First-principles data

trigonal K3Cu2NiF9 in P-3m1; r²SCAN+U; net magnetic moment: 0.0 μB/atom
MnAg3Zn4 in P4/mmm; DFT-r2SCAN; site moments (Mn): 3.83 μB